{"compound": "Cr3As2O8", "space_group": "P-1", "method": "r2SCAN+rVV10", "remark": "not the ground state", "calculated E_g [eV]": 1.37}
{"compound": "Ba4Al", "space_group": "I4/m", "system": "on the lattice of Ba4Ga", "method": "r2SCAN+SOC", "calculated E_g [eV]": 0.00}
{"compound": "Ag3AuSb4Te4", "space_group": "P-1", "system": "P-1 order with 50% unlike pairs", "method": "HSE", "calculated E_g [eV]": 0.00}
{"compound": "C12H36Br2P4Tc", "space_group": "I-42m", "system": "under 1 GPa", "method": "HSE", "remark": "doubtful: the run may have ended in a false, metastable or unconverged electronic or spin state", "calculated E_g [eV]": 0.00}
{"compound": "ZrNbCN", "space_group": "Pmma", "method": "LDA", "calculated E_g [eV]": 0.00}
{"compound": "germanium diselenide", "space_group": "C2/c", "system": "using the SiSe2 cell parameters", "measured": "unstrained GeSe2 (amorphous): optical gap 2.1 eV (298 K)", "method": "GGA-PBEsol", "calculated E_g [eV]": 0.21}
{"compound": "FrK2Hg3Sb2", "space_group": "R-3m", "method": "r²SCAN", "calculated E_g [eV]": 0.00}
{"compound": "yttrium niobium oxide (Y3NbO7)", "space_group": "Pnma", "method": "HSE", "calculated E_g [eV]": 4.53}
{"compound": "manganese iridium germanide (MnIr2Ge)", "space_group": "Fm-3m", "method": "PBEsol+DMFT", "calculated E_g [eV]": 0.00}
{"compound": "Cd2Zn8Se3STe6", "space_group": "Pm", "method": "SCAN0", "calculated E_g [eV]": 1.80}
{"compound": "Ti5Ni3 intermetallic", "space_group": "Im-3m", "method": "LDA+SOC", "calculated E_g [eV]": 0.00}
{"compound": "D019 Fe3Ga", "space_group": "P6_3/mmc", "system": "-2% strain applied along the [0001] axis", "method": "GGA-PBEsol", "calculated E_g [eV]": 0.00}
{"compound": "yttrium cobalt antimonide (YCo2Sb2)", "space_group": "I4/mmm", "method": "HSE12s", "calculated E_g [eV]": 0.00}
{"compound": "barium chromium indium oxide (BaCr4InO7)", "space_group": "F-43m", "method": "r²SCAN", "calculated E_g [eV]": 0.00}
{"compound": "Sc5Cu4Al intermetallic", "space_group": "P4/mmm", "system": "+1.5% strain applied along the [100] axis", "method": "r2SCAN+D3(BJ)-ATM", "calculated E_g [eV]": 0.00}
{"compound": "barium scandium bismuth oxide (Ba2ScBiO6)", "space_group": "R-3", "system": "using the Pb2ScBiO6 cell parameters", "method": "HSE", "calculated E_g [eV]": 3.97}
{"compound": "Mn4Pt2CuAg", "space_group": "C222", "system": "+3% biaxial strain in the (001) plane, other dimensions held", "method": "HISS", "calculated E_g [eV]": 0.00}
{"compound": "potassium barium bismuth oxide (KBa2BiO5)", "space_group": "Immm", "system": "-1.5% equibiaxial strain in (010)", "method": "SG4", "calculated E_g [eV]": 1.67}
{"compound": "Nb3Cu intermetallic", "space_group": "Pm-3n", "method": "PBEsol+DMFT", "calculated E_g [eV]": 0.00}
{"compound": "Ca2CoO2Cl2", "space_group": "I4/mmm", "method": "rev-vdW-DF2", "calculated E_g [eV]": 0.00}
{"compound": "Sn2WMoS8", "space_group": "P3m1", "system": "-1.5% uniaxial strain along [1-100], other dimensions held", "method": "r2SCAN0", "remark": "doubtful: the step to a band edge, which was taken from another method's bands, may not hold here", "calculated E_g [eV]": 1.07}
{"compound": "cesium indium phosphide (Cs3In3P2)", "space_group": "R-3m", "method": "GGA-PBEsol", "calculated E_g [eV]": 0.00}
{"compound": "C10H24Cu2N4O8", "space_group": "P-1", "system": "at 2 GPa", "method": "rVV10", "remark": "not the ground state; doubtful: two programs disagree under rVV10", "calculated E_g [eV]": 0.64}
{"compound": "cubic rubidium magnesium fluoride", "method": "revTPSS", "calculated E_g [eV]": 7.55}